Computed values

formula	system	method	remark	E_ads per adsorbate at 5.0 nm⁻² (average, negative = bound) [eV]
an adlayer of cod on Rh(111)	1.01 nm² cell, cod: 1,5-cyclooctadiene	optB88-vdW//rev-vdW-DF2	not checked against measurements; at best metastable in rev-vdW-DF2; a forced packing, past saturation	1.13